Task: estimate the r²SCAN+rVV10 result for antipolar o-HfO2 (Pbca) with 3.12% Sr cation substitution compensated by 1.56% vacancies on the O sublattice (epitaxial constraint: polar phase (111), biaxial strain 0%, orientation of lowest energy for this phase, 1 SQS, Hf31SrO63).
Answer: effective CN of Sr 6.3, average bond length of Sr 2.459 Å, effective CN of Hf 6.7, average bond length of Hf 2.130 Å, effective CN of O 3.4 and average bond length of O 2.131 Å